{"formula": "Nb3Zn", "sg": "No. 221", "case": "on the lattice of Zr3Zn", "xc": "DFT (PBEsol)", "remark": "without LO-TO splitting", "highest-frequency Γ mode without LO–TO splitting [cm-1]": 157}
{"formula": "CsAsS2", "sg": "No. 166", "xc": "DFT (PBEsol)", "remark": "without LO-TO splitting", "highest-frequency Γ mode without LO–TO splitting [cm-1]": 272}